DFT results

Calculations on an ordered monolayer of the phosphonic acid C10H6F17O3P (R-PO(OH)2 → RPO3* + H2, R = 1H,1H,2H,2H-perfluorodecyl) on clean Rh(111) single-crystal surface (2.68 molecules per nm², 1 per cell) with BEEF-vdW on rev-vdW-DF2 geometries (remark: this kind of calculation missed its lab check; such changes were mostly too negative) yield a change in work function after coating (Δφ) of 1.19 eV.